Calculated properties

DFT (r2SCAN) gives chromium disilicide (I4/mmm) a formation energy from the elements of -0.27 eV atom⁻¹. As measured, CrSi2 (P6222) has a formation enthalpy of -80 kJ/mol, or -0.276 eV/atom (298 K).
r2SCAN+U gives CaMoO3 (Cmcm) a formation energy from the elements of -2.37 eV atom⁻¹. Measurements on CaMoO3 (Pnma) find a formation enthalpy of -296 kcal/mol (298 K).
r2SCAN+rVV10 gives CuNi4Se5 (Pnma) a formation energy from the elements of -0.32 eV atom⁻¹.
DFT (r2SCAN) predicts that Co4MnO8 (P21/c) has a formation energy from the elements of -1.45 eV atom⁻¹.
r2SCAN+rVV10 gives GeMoO5 (P2_1/c) a formation energy from the elements of -1.95 eV atom⁻¹.
DFT (r2SCAN) gives Hf3Fe2CuSn3 (P-62m) a formation energy from the elements of -0.21 eV atom⁻¹.
DFT (r2SCAN) gives Cu2NiIn (R3m) (treated as non-magnetic) a formation energy from the elements of -0.03 eV atom⁻¹.
r2SCAN+rVV10 predicts that Ca2Bi2(PO4)3Cl (P1) has a formation energy from the elements of -2.51 eV atom⁻¹.
vdW-DF-cx predicts that GeSbTe3 (R3m) has a formation energy from the elements of -0.08 eV atom⁻¹.
DFT (r2SCAN) predicts that La5RuSn3 (P6_3/mcm) has a formation energy from the elements of -0.72 eV atom⁻¹.
DFT (r2SCAN) predicts that Cu2Ga2O5 (P-1) has a formation energy from the elements of -1.47 eV atom⁻¹.
DFT (r2SCAN) gives La2ZnO2 (I4/mmm) a formation energy from the elements of -2.49 eV atom⁻¹.